DFT results

Calculations on a (11-20) slab of B4 Ba1 Rh6 (No. 191) with DFT-r2SCAN yield a surface formation energy of 1.47 J/m².
Calculations on a (100) slab of In1 K1 Sb4 (No. 62) with r2SCAN+rVV10 (remark: may be polar) yield a surface formation energy of 0.55 J/m².
With DFT-r2SCAN, we obtain for the (001) surface of BaTi2As2O (P4/mmm) a surface formation energy of 0.61 J/m².
Calculations on a (10-2) slab of Se3 Si1 Y1 (No. 14) with r2SCAN+rVV10 yield a surface formation energy of 0.54 J/m².
Calculations on the (110) surface of AuCu3-type ScIn3 (Pm-3m) with DFT-r2SCAN yield a surface formation energy of 0.76 J/m².
Calculations on the (011) surface of ZrSnF6 (P2/c) with r2SCAN+rVV10 yield a surface formation energy of 0.49 J/m².
With r2SCAN+rVV10, we obtain for the (111) surface of La3AlO (Pm-3m) a surface formation energy of 1.22 J/m².
Calculations on a (0001) slab of N36 V1 W18 Zn17 (No. 164) with DFT-r2SCAN yield a surface formation energy of 1.69 J/m².
Calculations on a (113) slab of Ga2 La1 Ni1 Rh1 (No. 129) (treated as non-magnetic) with DFT-r2SCAN yield a surface formation energy of 1.37 J/m².
With DFT-r2SCAN, we obtain for a (331) slab of Nb2 Os1 Tc1 (No. 225) a surface formation energy of 2.76 J/m².
Calculations on a (40-1) slab of Cu2 Te3 Y1 (No. 12) with r2SCAN+rVV10 yield a surface formation energy of 0.41 J/m².
Calculations on the (230) surface of Y11Pd4Cd9 (Cmmm) with DFT-r2SCAN yield a surface formation energy of 1.16 J/m².